Calculated properties

Calculations on Fe on Al's site in alpha-Al2O3 (R-3c) (charge 0, spin 5/2, about C3 symmetry, nucleus: Al with 6 O at 1.85 to 1.97 Å, 3.56 Å from the atom with the most spin, mean of 3 alike) with PBEsol on HSE06 geometries (remark: the isotropic part lacks core polarization) yield an isotropic hyperfine parameter a for ²⁷Al of 1.32 MHz and an axial part b of the aluminum-27 hyperfine interaction (A∥ = A$_{iso}$ + 2b) of 0.50 MHz.
With HSE06 on r2SCAN geometries, we obtain for an O atom (bonded to 3 In; 2.31 Å from the defect) at an O vacancy holding one H (charge +1; as H on metal; the missing O was bonded to 4 In; nearest metals In at 2.0 Å, In at 2.1 Å, In at 2.2 Å, In at 2.8 Å and In at 3.7 Å) in a-InGaZnO (In:Ga:Zn = 4:1:1) (remark: such values missed their lab check; a learned potential made the glass) a C_Q (e²qQ/h) of ¹⁷O of 4.59 MHz.
With r2SCAN+rVV10, we obtain for a C atom (in C4H10Al; bonded to 3 H and C; one of 2 alike) of reacted AlEt3 (split into C4H10Al (on Ni) and C2H5 (on Si)) on bare NiSi(010), in the setting Pnma, whose b is the shortest axis (coverage 0.89 per nm²) (remark: the thin slab distorts; the surface is metastable, as it has a lower form; other products may be lower) an interatomic distance between bonded C and H atoms of 1.09 angstrom, an internuclear distance of the carbon-carbon bond of 1.53 angstrom and a Δz above the uppermost heavy atom of the adsorbate-free surface of 3.5 angstrom.
With rev-vdW-DF2, we obtain for atomic H adsorbed on Ru(0001) precovered with 1.3 chd per nm² (1.59 nm² cell, chd: 1,3-cyclohexadiene) (remark: the search may have missed a lower arrangement of the layer) a net charge of the adsorbed species by Bader analysis of -0.28 e, an adsorption-induced work function shift Δφ of -0.04 eV and a harmonic ν$_{max}$ of the adsorbate of 1092 cm-1.
Calculations on (Y, P) co-doped monoclinic Hf$_{0.5}$Zr$_{0.5}$O$_2$ (P21/c) with 9.38% Y and 9.38% P on the cation sites (0 GPa, Hf$_{13}$Zr$_{13}$Y$_3$P$_3$O$_{64}$ quasirandom supercell, single configuration) with LDA (remark: not checked against measurements; a more distorted form of the stress-free monoclinic phase is lower) yield a shortest lattice parameter of the pseudocubic cell of 5.044 angstrom, an intermediate pseudocubic lattice parameter of 5.137 angstrom and a maximum pseudocubic lattice parameter of 5.272 angstrom.
With rev-vdW-DF2, we obtain for SiFN(CH$_3$)$_2$* -> SiN(CH$_3$)$_2$* + F* on IrSi(011) with Si termination, in the b < a < c setting (remark: not checked against measurements) a reaction energy E$_{rxn}$, non-interacting separate adsorbates of 0.44 eV.
With LAK + Landauer transport, we obtain for O at the [1$\bar{1}$0]-tilt Σ3 (111) symmetric grain boundary in bcc W (interstitial impurity, 5.75 impurity atoms per nm²) (remark: the same calculation in r2SCAN missed its lab check on pure metals' clean boundaries; the functionals differ widely on the added resistance; may not be converged) a solute contribution to the specific grain boundary resistance of -0.25 fΩ m², a specific resistance of 1.42 fΩ m², a mean reflection coefficient for electrons of 51.2 % and an area-normalized Landauer conductance of 0.3601 ×10¹⁵ S/m².
Calculations on the etch step *Hf + *OH + HBr(g) → *Hf-Br + H2O(g) (HBr turning OH into H2O; once the site has reacted with 1 HBr) on bare m-HfO$_2$($\bar{1}$11) surface (periodic surface cell, 1.31 nm² in area) with r2SCAN+rVV10 (remark: not checked against measurements) yield an adsorption energy of the unreacted molecule (negative = exothermic) of -0.51 eV and a reaction energy with products still adsorbed, relative to the separated reactants of -0.92 eV.
Calculations on N on O's site in amorphous In-Ga-Zn oxide (In:Ga:Zn = 5:1:6) (at an O site originally bonded to Ga at 1.82 Å, In at 2.15 Å, In at 2.16 Å) with r2SCAN (remark: a learned potential made the glass; not checked against measurements, and a related check on crystals missed; a single hole may be bound too weakly; one site in one model; may include the glass's own relaxation) yield a donor ionization energy (+/0) of 0.15 eV, a (0/-) acceptor level below the conduction band of -0.02 eV, a (+/0) donor level above the valence band of 0.97 eV and an acceptor ionization energy (0/-) of 1.14 eV.
Calculations on a Cr$_{Si}$ center in alpha-quartz SiO$_2$ (charge 0, spin 1, about C2 symmetry, nucleus: Cr with 4 O at 1.74 Å, part of the defect and with the most spin) with r2SCAN on HSE06 geometries yield a ∫(ρ↑ − ρ↓) dV over the atom's Voronoi cell of 1.776 electrons.
Calculations on SiMe3(NMe2) adsorbed on bare RuO2(110) (coverage 0.85 per nm², reacted: split into SiC3H9 (on O) and C2H6N (on Ru), 1 Si-N bond opened) with r2SCAN+rVV10 (remark: this method missed its lab check; the slab's magnetism is unchecked; the slab's magnetism is probably much exaggerated; other products may be lower) yield a reaction energy for chemisorption from the gas, with reaction at the surface (negative = exothermic) of -3.32 eV.
Calculations on MeCpH adsorbed on Pt(111) (MeCpH: 1-methylcyclopentadiene) with rev-vdW-DF2 yield a ΔZPVE on adsorption of 0.04 eV, a net charge of the adsorbed species by Bader analysis of 0.18 e, a work function change upon adsorption at one adsorbate per 1.29 nm² of -1.10 eV and a harmonic ν$_{max}$ of the adsorbate of 3050 cm-1.
With PBEsol ΔSCF on r2SCAN+rVV10 geometries, we obtain for a surface Zn atom (bonded to 4 O; 1.0 Å below the adsorbate-free surface's top heavy atom; one of 2 alike) beside intact adsorbed SiF4 on amorphous InGaZnO$_4$ bearing 6.9 OH groups per square nanometer (adsorbate coverage of 0.86 per nm²) (remark: its lab check passed, but had no case like this; one small patch, and a learned potential made the glass; the surface is metastable, as it has a lower form; a bond of the surface opens) a zinc 2p3/2 core-electron binding energy shift (ΔCEBE) from the same level in the substrate of 0.49 eV.
Calculations on W_Al in NiAl(110) (Al/Ni-terminated, site depth 4.2 Å) with r2SCAN+rVV10 on rescaled rev-vdW-DF2 geometries (remark: the same calculation in rev-vdW-DF2 missed its lab check on pure metals) yield a substitutional energy of W at the Al site (μ_W and μ_Al from the pure solids) of 2.59 eV.
Calculations on a single gas-phase pair of neutral S and Lu atoms (lowest-energy electronic solution found, vs. two non-interacting atoms) with scalar-relativistic LDA (remark: not checked against measurements) yield an interatomic potential at 2 Å of -5.584 eV.
With rev-vdW-DF2 on r2SCAN+rVV10 geometries, we obtain for one Ne atom in a-Si:H supercell of composition H$_{12}$Si$_{108}$ (hydrogen atomic fraction 10%) (energetically preferred site in one glass model, centered 2.27 Å from the nearest atom of the unperturbed network, closest approach Ne–H at 2.35 Å) (remark: not checked against measurements; a learned potential made the glass) a gas insertion energy E$_{ins}$ (w.r.t. the free gas, negative for binding) of 0.02 eV.
Calculations on an H atom (neighbours Ga at 1.66 Å (which has 3 O), Ga at 1.78 Å (4 O); nearest O at 2.56 and 2.57 Å) at an O vacancy holding one H (charge 0; as H on metal; the missing O was bonded to 3 Ga; nearest metals Ga at 1.7 Å, Ga at 1.8 Å, Ga at 2.4 Å, Ga at 3.4 Å and Ga at 3.7 Å) in a-Ga-Zn-O (cation ratio Ga:Zn = 5:1) with LAK on r2SCAN geometries (remark: not checked against measurements; a learned potential made the glass; this form is never the stable one in HSE06) yield a ¹H isotropic hyperfine coupling constant of 2.4 MHz, a ¹H hyperfine interaction along the principal axis of weakest coupling of 1.3 MHz, an intermediate-magnitude principal value of the ¹H hyperfine tensor of 1.5 MHz and a ¹H hyperfine coupling tensor principal component (largest in magnitude) of 4.4 MHz.
Calculations on interstitial Li in CuAu-ordered GaAlAs2 (P-4m2) (an ordered alloy) with r2SCAN yield a Bader charge on Li for defect charge state q = +1 of 0.87 e.
Calculations on a single gas-phase pair of neutral F and Br atoms (lowest-energy electronic solution found, vs. two non-interacting atoms) with scalar-relativistic CCSD(T) (remark: not checked against measurements) yield an interatomic potential at 0.45 Å of 878.5 eV, an interatomic potential at 0.5 Å of 650.3 eV, an interatomic potential at 0.6 Å of 377.9 eV, an interatomic potential at 0.7 Å of 223.8 eV, an interatomic potential at 0.8 Å of 129.4 eV and an interatomic potential at 0.9 Å of 73.29 eV.
Calculations on an O vacancy in a stack of amorphous HfO2 between Ti3AlC(001) electrodes (7.4 Å from the electrode's outer plane at interface 2, in the amorphous HfO2, at a site bonded to 3 Hf, 7.2×10¹³ per cm²) with r2SCAN (remark: one site in one model; not checked against measurements) yield an E^f at E$_F$ of the metal electrode, vs. O$_2$ molecules of 6.34 eV, an oxygen scavenging energy of this site, with the O ending as an interstitial in the electrode interior (negative = favorable) of 1.98 eV, an energy change on transferring O from this site to a pre-existing C vacancy in the gate metal (negative if favorable) of 0.48 eV and a relocation energy of oxygen from this site to the nearest interface (negative if favorable) of 0.86 eV.
Calculations on Mo interstitial in a-SiBCN with 8% H (in charge state +1, E$_F$ = (E$_{VBM}$ + E$_{CBM}$)/2, averaged over the most favourable site per cell) with DD-PBE0 on r2SCAN geometries (remark: not checked against measurements; the glass is a bond-switching model; the guest binds to a flaw of the glass in some cells; the glass settled further in some cells; this method may prefer other sites) yield an incorporation energy relative to an isolated Mo atom of -4.27 eV.
Calculations on the reaction In(CH3)2* → InCH3* + CH3* (decomposition of an adsorbed fragment; the group's CH3 moves to a surface Ge atom that is bonded to its site, and its In atom bonds to a surface Ge atom that is two bonds from its site) at neighbouring atoms of two dimers in one row (Ge-In(CH3)2 and Ge-CH3) on otherwise clean Ge(001)-2×1 (2.56 nm² cell) with RPBE//r2SCAN+rVV10 (remark: r2SCAN+rVV10 missed its lab check on barriers; a lower path may exist; the surface rearranged as it relaxed) yield an activation energy E$_a$ of 0.76 eV and a reverse activation energy of 1.50 eV.
Calculations on an O atom (bonded to 4 Zn; 2.69 Å from the defect) at an O vacancy (charge 0; the missing O was bonded to 4 Zn; nearest metals Zn at 1.7 Å, Zn at 1.9 Å, Zn at 2.1 Å, Zn at 2.8 Å and Zn at 2.9 Å) in amorphous In-Zn oxide (In:Zn = 1:5) with HSE06 on r2SCAN geometries (remark: such values missed their lab check; a learned potential made the glass; it may ionize in a larger cell) yield a C_Q (e²qQ/h) of ¹⁷O of -1.83 MHz.
With PBE0-D3(BJ)//ωB97X-D3(BJ), we obtain for gaseous Ir(C5Me5)(C2H4)2 (name: bis(ethylene)(pentamethylcyclopentadienyl)iridium) (remark: not checked against measurements; more diffuse functions might bind the anion more; the ion is at best metastable) a VDE of the anion of 0.19 eV.
Calculations on B2 LaTl (structure optimized with r2SCAN) with PBEsol yield an areal ballistic conductance for transport normal to the (001) plane of 0.334 ×10¹⁵ S/m², an areal ballistic conductance for transport normal to the (110) plane of 0.341 ×10¹⁵ S/m² and an areal ballistic conductance for transport normal to the (111) plane of 0.328 ×10¹⁵ S/m².
Calculations on a 180° ferroelectric domain wall lying in the (31$\bar{4}$0) plane of wurtzite BeO (kinked IDB*, kink spacing 3½ cells, migrating by kink motion) with HSE06 on r2SCAN+rVV10 geometries (remark: not checked against measurements) yield a domain wall energy density of 228.6 mJ/m² and a domain-wall motion barrier per unit wall area of 142.7 mJ/m².
Calculations on P adlayer on the Al-terminated θ-CuAl$_2$(001) surface (slab area 1.46 × 10⁻¹⁴ cm² per cell) with RPBE//rev-vdW-DF2 (remark: not checked against measurements; the surface itself rearranges; may be far too high, as forms that rebuild the surface were set aside) yield a mean formation energy per adsorbate at 10.9 per nm², against PH$_3$(g) and H$_2$(g) of -0.31 eV and a mean formation energy per adsorbate at 13.7 per nm², against PH$_3$(g) and H$_2$(g) of -0.09 eV.
Calculations on SiCl$_4$ adsorption on clean P4_2/mnm TiO$_2$(110) (associative (non-dissociative) adsorption at 0.87 nm⁻²) with r2SCAN+rVV10 (remark: at best metastable, as a reacted form is lower in r2SCAN+rVV10) yield a net charge of the adsorbed species by Bader partitioning of 0.05 e and an E$_{vac}$(after adsorption) − E$_{vac}$(before adsorption) of -0.55 eV.
Calculations on the etch step F2(g) → F (on a further H) + F (on the site's own Si), with the surface's Si-Si (the named bond) and Si-H parted, which frees HF (the first reaction of F2 near the Si-Si back bond of (*Si)(*SiH)2SiF) on Si(110), with one H on each top Si atom (1.25 nm² cell) with r2SCAN+rVV10 (remark: its k-points omit Γ, so the gap may be too wide) yield a slab HOMO energy vs. vacuum before the reaction step of -5.45 eV and an E$_{LUMO}$ − E$_{vac}$ of the slab before reaction of -3.37 eV.
Calculations on adsorbed CHCHCHCHCHCH on Rh(111) with rev-vdW-DF2 yield a shortest adsorbate-to-substrate C–Rh bond distance of 2.04 angstrom and a longest C–C bond in the adsorbed species of 1.46 angstrom.
Calculations on the Br⁻ + MoClBr$_2$⁺ ion-pair channel of gas-phase MoClBr$_3$ under electron impact with B2GP-PLYP-D3(BJ)//ωB97X-D3(BJ) (remark: not checked against measurements) yield a 0 K thermochemical threshold energy of 8.37 eV.
Calculations on Si-doped Ir(111) (one substitutional dopant, site 2.2 Å below the surface) with rev-vdW-DF2 (remark: this method missed its lab check on pure metals) yield a substitutional energy of Si at the Ir site (μ_Si and μ_Ir from the pure solids) of -0.62 eV and an E$_{seg}$ (vs. equivalent site 4.4 Å deep, negative when this site is preferred) of -0.44 eV.